Au2S (gold(I) sulfide) [No. 129] | r2SCAN+rVV10 | elastic constant (C11): 92.6 GPa | elastic constant (C12): 38.7 GPa | elastic constant (C13): 22.2 GPa | elastic constant (C33): 31.6 GPa | elastic constant (C44): 3.8 GPa | elastic constant (C66): 39.3 GPa
wolframite-type ReMnO4 | r2SCAN+U | elastic constant (C46): -5.0 GPa
AgIn(SO4)2 [C2/m] | r2SCAN | elastic constant (C46): 4.7 GPa
Ni5Si [No. 12] | r2SCAN | elastic constant (C44): 133 GPa | elastic constant (C55): 79.7 GPa | elastic constant (C66): 133 GPa | elastic constant (C15): 44.6 GPa | elastic constant (C25): 6.0 GPa | elastic constant (C35): -47.1 GPa
KCsTe5 [No. 8] | r2SCAN+rVV10 | elastic constant (C11): 29.0 GPa | elastic constant (C12): 14.0 GPa | elastic constant (C13): 14.7 GPa | elastic constant (C22): 27.5 GPa | elastic constant (C23): 7.7 GPa | elastic constant (C33): 30.9 GPa
ordered W0.25Mo0.75Se0.5S1.5 [No. 156] | r2SCAN+rVV10 | elastic constant (C11): 226 GPa | elastic constant (C12): 56.0 GPa | elastic constant (C13): 10.6 GPa | elastic constant (C33): 49.3 GPa | elastic constant (C44): 15.7 GPa | elastic constant (C14): 0.0 GPa
ordered Ta2.5Nb0.5Sb [No. 115] | r2SCAN | elastic constant (C11): 381 GPa | elastic constant (C12): 105 GPa | elastic constant (C13): 107 GPa | elastic constant (C33): 370 GPa | elastic constant (C44): 69.8 GPa | elastic constant (C66): 71.3 GPa
V2Mn2BaO8 [No. 148] | r2SCAN+U | elastic constant (C15): 4.4 GPa
Ti2Pt3Zn [C2/m] | r2SCAN | elastic constant (C11): 336 GPa | elastic constant (C12): 164 GPa | elastic constant (C13): 143 GPa | elastic constant (C22): 279 GPa | elastic constant (C23): 181 GPa | elastic constant (C33): 302 GPa
ordered Hg0.5Zn0.5Te [No. 8] | r2SCAN+rVV10 | elastic constant (C46): 5.8 GPa
In2Rh3Se2 [No. 166] | r2SCAN | elastic constant (C11): 193 GPa | elastic constant (C12): 73.2 GPa | elastic constant (C13): 64.3 GPa | elastic constant (C33): 167 GPa | elastic constant (C44): 43.9 GPa | elastic constant (C14): -14.6 GPa
In2SnSbTe4 [P2/m] | r2SCAN+rVV10 | elastic constant (C46): 17.1 GPa